First-principles data

Q: What does DD-RSH-CAM give for an As substitutional on Cd in wurtzite cadmium selenide [P63mc] (remark: a charge may not be stable; a further charge may be stable)?
A: The highest stable defect charge state is 3 e.

Q: What does transition-state theory on rev-vdW-DF2//r2SCAN+rVV10 give for the reaction O-[C4H12NSi]* + Ru(EtCp)(NC4H4) → O-Ru(NC4H4)* + [C4H12NSi]EtCp (Ru(EtCp)(NC4H4) = (ethylcyclopentadienyl)(pyrrolyl)ruthenium) at a full inhibitor layer of bis(dimethylamino)dimethylsilane (bound by SiMe2(NMe2)2 + H* → SiC4H12N* + C2H7N; 2.1 per nm²) on a-SiO2 slab with 4.1 surface OH per nm² (surface cell area 1.45 nm², p = 10 Pa) (remark: not checked against measurements; a higher saddle may lie on the way; from a constrained structure, not a true saddle; one patch of a glass that a learned potential made; the slab has a lower form; with estimated vibrations)?
A: The log10(r_net / s⁻¹) per site at 150 °C, competing reactions neglected is -38.6, the log10(r_net / s⁻¹) per site at 250 °C, competing reactions neglected is -31.6 and the log10(r_net / s⁻¹) per site at 350 °C, competing reactions neglected is -26.9.

Task: estimate the HSE06 hybrid DFT result for a Si substitutional on Zr in monoclinic zirconia [P21/c] (charge -1, spin 1/2, about C1 symmetry, nucleus: O with 3 Zr at 2.06 to 2.17 Å, 2.82 Å from the atom with the most spin).
Answer: isotropic hyperfine interaction with the oxygen-17 nucleus -25.6 MHz, ¹⁷O axial hyperfine parameter b with A∥ = a + 2b -2.36 MHz, e²qQ/h for ¹⁷O -0.89 MHz, asymmetry parameter η 0.28, net unpaired spin inside the atomic Voronoi polyhedron 0.033 electrons and Ns↑ − Ns↓ in the atom's PAW sphere 0.003 electrons

Q: What does r2SCAN-D4//PBE0-D3(BJ) give for the gas-phase reaction GeH3Ph → GeH3 + Ph (remark: not checked against measurements)?
A: The bond dissociation enthalpy at 298 K is 335.1 kJ/mol.

Q: What does RPBE on rescaled r2SCAN geometries give for the substitutional Ti-Ti pair on Al sites in copper dialuminide [I4/mcm] (θ phase, 96-atom host supercell, pair separation 3.37 Å, lattice-site separation 3.19 Å, 4 common host neighbors) (remark: not checked against measurements; may not be converged with the k-mesh)?
A: The binding energy of the complex (positive if association is favoured) is 0.063 eV.

Task: estimate the a collision-limit estimate on r2SCAN-D4//PBE0-D3(BJ) result for the gas-phase reaction RhBr3 → RhBr2 + Br (remark: not checked against measurements; a ground state's spin is unsure).
Answer: log10 of an upper bound on the high-pressure rate constant in s⁻¹ at 200 °C -6.0, log10 of an upper bound on the high-pressure rate constant in s⁻¹ at 300 °C -2.1 and log10 of an upper bound on the high-pressure rate constant in s⁻¹ at 400 °C 0.6

Task: estimate the ωB97X-D3(BJ) result for gaseous CHF2CF2CHF2 (name: 1,1,2,2,3,3-hexafluoropropane).
Answer: ZPVE 1.606 eV

Task: estimate the r2SCAN meta-GGA result for dinickel boride [I4/mcm] (remark: not checked against measurements).
Answer: Ni s-orbital share of the PDOS at EF 3 %, percentage Ni p character of the projected density of states at the Fermi level 2 %, Ni d contribution to the projected density of states at the Fermi level 80 %, B s-orbital share of the PDOS at EF 3 % and percentage B p character of the projected density of states at the Fermi level 11 %

Q: What does ωB97M-V//ωB97X-D3(BJ) give for gaseous Mo(CO)(PH3)⁺ (cation of: carbonyl(phosphine)molybdenum)?
A: The ground-state 2S + 1 value is 6.

Q: What does HSE06 on r2SCAN geometries give for a Ga atom (bonded to 4 O; 3.48 Å from the defect) at interstitial H (charge -1; as a hydroxyl; nearest metals Ga at 2.5 Å, Ga at 2.7 Å, In at 2.8 Å, In at 3.0 Å and Ga at 3.2 Å) in amorphous 2:3:1 indium-gallium-zinc oxide (remark: such values missed their lab check; a learned potential made the glass; it may ionize in a larger cell; metals trap two of the electrons, and in HSE06 such forms are almost never as stable as charge +1)?
A: The nuclear quadrupole coupling constant C_Q of ⁷¹Ga is -13.4 MHz.

Task: estimate the transition-state theory on r2SCAN+rVV10 result for the reaction O-H* + SiH4 → O-SiH3* + H2 (first ligand exchange) on hydroxyl-terminated α-Al2O3(0001), 15.3 bridging OH per nm² (1.37 nm² slab cell) (remark: this method missed its lab check on barriers).
Answer: log10 of the rate in s⁻¹ per unoccupied site for gas-phase reactant at 1 Torr crossing the barrier at 100 °C -14.0, log10 of the rate in s⁻¹ per unoccupied site for gas-phase reactant at 1 Torr crossing the barrier at 200 °C -10.6, log10 of the rate in s⁻¹ per unoccupied site for gas-phase reactant at 1 Torr crossing the barrier at 300 °C -8.3, log10 of the rate in s⁻¹ per unoccupied site for gas-phase reactant at 1 Torr crossing the barrier at 400 °C -6.7, log10 k (s⁻¹) for barrier crossing from the adsorbed state, 100 °C -7.9 and log10 k (s⁻¹) for barrier crossing from the adsorbed state, 200 °C -3.9

Task: estimate the GGA-PBEsol result for Ga12PtY4 [Im-3m] (relaxed using the r2SCAN functional).
Answer: average carrier speed at the Fermi level 6.60 ×10⁵ m/s

Task: estimate the r2SCAN+rVV10 result for polar orthorhombic (Pca21) HfO2 with Al on 12.5% of the cation sites and compensating vacancies on 3.12% of the O sites (stress-free, one quasi-random Hf28Al4O62 cell) (remark: a more distorted form of the stress-free polar phase is lower).
Answer: mean Born dynamical charge of Al 3.28 e, mean Born dynamical charge of Hf 5.10 e and mean Born dynamical charge of O -2.52 e

Task: estimate the PBE0-D3(BJ)//ωB97X-D3(BJ) result for the ionizing collision of an electron with a free WClBr molecule producing WCl + Br⁺ + 2e (remark: not checked against measurements; a ground state's spin is unsure).
Answer: thermochemical reaction threshold ΔE(0 K) 15.64 eV

Q: What does harmonic transition-state theory on r2SCAN+rVV10//rev-vdW-DF2 give for the reaction Ir(EtCp)(cod)* → Ir(cyclo[CCH2CH2CHCHCH2CH2CH])(EtCp)* + H* on Ir(111) precovered with 3.7 NH per nm² (1.61 nm² cell, cod: 1,5-cyclooctadiene) (remark: the same calculation in rev-vdW-DF2 missed its lab check on clean surfaces' barriers; the search may have missed a lower arrangement of the layer; may be too fast, as any rise to the separated fragments isn't counted)?
A: The log10 of the forward rate constant in s⁻¹ at 200 °C is 9.4, the log10 of the forward rate constant in s⁻¹ at 300 °C is 10.0 and the log10 of the forward rate constant in s⁻¹ at 400 °C is 10.5.

Q: What does HSE06 (relaxed in HSE06) give for fluorine substituting for oxygen in amorphous indium gallium zinc oxide (In:Ga:Zn = 2:1:2) (O site with Zn–O = 2.01 Å and In–O = 2.08, 2.19, 2.24 Å before defect formation, EF = E_CBM, chemical potentials from ½F2 and ½O2) (remark: a learned potential made the glass; not checked against measurements; one site in one model; the ion has left its site, so it's more like an interstitial near a neutral vacancy)?
A: The ΔEf (charge -1) is 0.48 eV.

Task: estimate the rev-vdW-DF2 result for Cu_2 cluster on the clean InP(110) surface (most stable configuration found, no reaction with the surface) (remark: the same calculation in r2SCAN+rVV10 missed its lab check; rests on an intact structure that is metastable against reacting with the surface).
Answer: E_f/atom, referenced to the bulk metal 0.77 eV and Eb = (E_slab + n E_atom − E_cluster/slab)/n 2.82 eV

Q: What does r2SCAN meta-GGA give for a Zn atom (bonded to 4 O; 3.39 Å from the defect) at interstitial H (charge +1; as a hydroxyl; nearest metals Zn at 2.4 Å, Zn at 2.4 Å, Ga at 2.7 Å, In at 2.9 Å and Zn at 3.4 Å) in a-InGaZnO4 (low density, 4.75 g/cc) (remark: not checked against measurements; a learned potential made the glass; without the cell's charged background, about 0.2 eV higher per unit of positive charge; with the core hole its sign may differ)?
A: The initial-state chemical shift of the Zn 1s binding energy from its mean in the defect-free film is 0.51 eV and the initial-state Zn 1s core-level shift (CLS) from the same atom's binding energy in the pristine structure is 0.07 eV.

Task: estimate the PBE0-D3(BJ) result for the gas-phase reaction [GaH2Me]2 → 2 GaH2Me (remark: not checked against measurements).
Answer: Δ_dissH(298 K) 108.3 kJ/mol and ΔS_rxn at 298 K and 1 bar 156 J/(mol K)

Task: estimate the LAK on r2SCAN geometries result for an O atom (bonded to 2 Ga and 1 Zn; 2.42 Å from the defect) at an O vacancy holding two H (charge 0; as two H on metals; the missing O was bonded to 1 Ga and 3 Zn; nearest metals Zn at 1.6 Å, Ga at 1.9 Å, Zn at 1.9 Å, Zn at 3.0 Å and Zn at 3.2 Å) in amorphous Ga-Zn oxide (Ga:Zn = 1:2) (remark: such values missed their lab check; a learned potential made the glass).
Answer: electric quadrupole coupling constant C_Q of the O-17 nucleus -4.31 MHz

Task: estimate the harmonic transition-state theory on RPBE//rev-vdW-DF2 result for the surface reaction Al(CH2CHCH2)I_ads → Al(CH2CHCH2)_ads + I_ads on CoAl(110), Al/Co termination.
Answer: log10 of the forward rate constant in s⁻¹ at 200 °C 11.0, log10 of the forward rate constant in s⁻¹ at 300 °C 11.2, log10 of the forward rate constant in s⁻¹ at 400 °C 11.3 and log10(k_rev/s⁻¹) at 300 °C, per site at unit coverages 7.9

Task: estimate the ωB97M-V/SMD//B3LYP-D4 with 12 explicit outer waters plus a DLPNO-CCSD(T) correction found without them result for [Au(H2O)4]³⁺(aq) + Br⁻(aq) ⇌ [AuBr(H2O)3]²⁺(aq) + H2O (remark: the same calculation in ωB97M-V/SMD missed its lab check; the method's mean absolute error on like measurements is 2.3 log units).
Answer: log₁₀ K_bind (25 °C) 15.5

Task: estimate the LDA on r2SCAN+rVV10 geometries result for a substrate-free ultrathin film of anatase-type TiO2 (parent space group I41/amd, (001) orientation, 6 cation layers) (3 × (NH in place of O) per 57 Å² on each face, 2×2 supercell) (remark: not checked against measurements).
Answer: surface energy per unit area (mean of both faces, relative to the crystal and free NH3 and H2O at 0 K) 1.93 J m-2 and reaction energy relative to the bare film per O replaced by NH, with NH3 consumed and H2O released (negative if favorable) 0.716 eV

Q: What does r2SCAN-D4//PBE0-D3(BJ) give for the gas-phase reaction InH2(NiPr2) → InH3 + iPrN=CMe2 (remark: not checked against measurements)?
A: The one-step enthalpic barrier at 298 K is 104.1 kJ/mol.